Calculated properties

VNbN2 (P-6, no. 174) was studied in PET-MAD-S 1.6 (machine-learned potential), where its elastic constant C44 equals 182.7 GPa, its highest zone-centre vibration of the computed cell equals 726.2 cm⁻¹, its Poisson's ratio (Hill average) equals 0.241, its longitudinal speed of sound in a polycrystal equals 8.916 km/s, its transverse speed of sound in a polycrystal equals 5.207 km/s and its elastic Debye temperature equals 784.1 K.
Within HSE06@PBE, a (110)-oriented PtNa2H6 surface (Fm-3m, no. 225) (7.7 Å thick layer) is found to have a computed smallest direct gap of 4.778 eV.